Computed values

| formula | system | theory | remark | ΔEB(Zn 1s, initial state) with respect to the pristine-film Zn average [eV] | Zn 1s binding energy shift in the initial-state approximation, relative to the same atom without the defect [eV] |
|---|---|---|---|---|---|
| amorphous InGaZnO4 quenched at 270 K/ps | Zn atom (neighbours O at 1.91, 1.93 and 2.09 Å; H at 1.72 Å; nearest metal In at 3.16 Å; 1.72 Å from the defect) at an O vacancy holding one H (charge +1; as H on metal; the missing O was bonded to 2 In and 1 Zn; nearest metals Zn at 1.9 Å, In at 2.1 Å, In at 2.3 Å, Ga at 3.2 Å and Ga at 3.3 Å) | r²SCAN | not checked against measurements; a learned potential made the glass; without the cell's charged background, about 0.2 eV higher per unit of positive charge; with the core hole its sign may differ | 0.21 | 0.95 |